DFT results

Compound & Symmetry & System & Theory & Result \\
\hline
RbNaCoO$_{3}$ (rubidium sodium cobalt oxide) & C2/c & - & Boltzmann equation in r2SCAN+U & wave-like tunneling fraction of the lattice thermal conductivity at 300 K from the Boltzmann transport equation with r2SCAN+U 6.15 %; mean relative phonon linewidth at 300 K (BTE, r2SCAN+U) 2.56 % \\
Na2Ti2As2O & I4/mmm & (001) surface & DFT-r2SCAN & ionisation energy 2.51 eV \\
Hf2Ti3N4 & P-3m1 & - & Ziman's formula (on r2SCAN's electron-phonon coupling, with PBEsol's spin-orbit correction) & (1/ρ)(dρ/dT) of the phonon-limited resistivity at 300 K in r2SCAN with any SOC correction 0.427 % per K \\
Ag$_{2}$HgGeSeS$_{3}$ & Pc & wavelength: 940, thickness: 600, diameter: 5, bias: 1.2, gap: HSE06, bands: hse06 & AMSET (on HSE06's bands) & photodiode electron mobility μ$_{n}$ 195.5 cm²/(V s); μ$_{p}$ in the photodiode 16.2 cm²/(V s) \\
Sc$_{3}$PtSi$_{3}$ (scandium platinum silicide) & Pnma & - & DFT-r2SCAN & mass per unit volume 5.72 g cm⁻³; energy above the convex hull of competing phases -9 meV atom⁻¹; cohesive energy 5.59 eV atom⁻¹; total DOS at the Fermi energy 0.54 per eV per atom \\
perovskite CaPbO$_{3}$ & - & - & DFT-r2SCAN & computed bandgap energy 1.22 eV \\
LiMnVO$_{4}$ (lithium manganese vanadium oxide) & Cmcm & - & r2SCAN+U & mean free path at which the normalized cumulative κ$_{ph}$ reaches 0.5 at 300 K in r²SCAN+U BTE calculations 21.7 nm; r2SCAN+U BTE 4ph share of heat-carrying phonon scattering at T = 300 K 6.7 %; Δκ$_{lat}$/κ$_{lat}$ on full isotopic enrichment of every element (r2SCAN+U, 300 K) 0.2 % \\
Sr$_{3}$Ga$_{2}$O$_{6}$ (strontium gallium oxide) & I4/mmm & gap: HSE06, wavelength: 589, thickness: 500 & r2SCAN with spin-orbit coupling, by independent particles and with the shift to HSE06's gap & polarization anisotropy of the absorption onset with spin-orbit coupling 0.39 eV; α at 589 nm with spin–orbit interaction 0 per μm; upper limit of solar power conversion efficiency (PCE) for a 500 nm film with SOC included 0.8 %; IPA optical dielectric constant including spin-orbit interaction 3.56; constringence including spin-orbit effects 27.8 \\
intermetallic Ca$_{2}$MgPd$_{2}$ & Immm & - & DFT-r2SCAN & bulk modulus B 59 GPa \\
PbGd$_{2}$Se$_{4}$ (lead gadolinium selenide) & P2/m & - & DFT-r2SCAN & net spin moment 0.00 Bohr magnetons per atom \\
Cs$_{2}$Hg$_{3}$I$_{8}$ (cesium mercury iodide) & Cm & - & r2SCAN+rVV10 & minimum optical phonon frequency at q = 0 12 1/cm; highest zone-centre phonon wavenumber with the longitudinal-optical (LO) correction 162 1/cm \\
Mg$_{2}$Ti$_{5}$C$_{3}$ (magnesium titanium carbide) & R$\bar{3}$m & - & DFT-r2SCAN & bulk modulus B 116 GPa \\